| compound | symmetry | functional | result |
|---|---|---|---|
| monoclinic La(OH)S | P2_1/m | r2SCAN meta-GGA | electron density of states mass 2.7 m_e; effective density of conduction states at 300 K 1.1e+20 per cm³; distance to the next conduction band 0.24 eV; hole mass 0.68 m_e; hole density of states mass 3.0 m_e; effective density of valence states at 300 K 1.3e+20 per cm³ |
| LiVSi2O6 pyroxene | - | r2SCAN+U | electron density of states mass 21 m_e; effective density of conduction states at 300 K 2.4e+21 per cm³; distance to the next conduction band of its spin 1.21 eV; hole mass 18 m_e; hole density of states mass 20 m_e; effective density of valence states at 300 K 2.2e+21 per cm³ |